DFT results

3R-MoTe2 by rVV10 => lowest optical phonon frequency at Γ (imaginary shown as negative) 111.9 cm-1